Simulation summary

| Compound | Symmetry | Functional | Electric field gradient (EFG) Vzz at cesium nuclei [×10²¹ V/m²] | Electric field gradient (EFG) Vzz at potassium nuclei [×10²¹ V/m²] | Electric field gradient (EFG) Vzz at indium nuclei [×10²¹ V/m²] | Electric field gradient (EFG) Vzz at hydrogen nuclei [×10²¹ V/m²] | Asymmetry parameter of the electric field gradient at H | Magnitude of CQ(H) [MHz] |
|---|---|---|---|---|---|---|---|---|
| Cs2KInH6 | Fm-3m | r2SCAN | 0.00 | 0.00 | 0.00 | 0.45 | 0.00 | 0.031 |